Simulation summary

PBEsol gives body-centered cubic molybdenum(001) surface (film thickness 4.7 Å) an electron work function of 4.06 eV. Experimentally, it has a work function of 4.5 eV (single crystal, (001) face, thermionic emission).
BLYP predicts that MoNiSi(110) surface [F-43m, no. 216] (film thickness 5.9 Å) has an electron work function of 4.10 eV.